DFT results

H interstitial near the amorphous Al2O3/bixbyite In2O3(001) interface, amorphous Al2O3 layer, 1.2 Å away from interface 1, bonded to 1 oxygen when the charge is +1 and to 2 indium when it is -1 | r²SCAN (remark: one site in one model; a metastable level in HSE06; its depth differs with its charge; the same calculation in HSE06 missed its lab check) | E_V-referenced ε(0/-1) of bixbyite In2O3 1.07 eV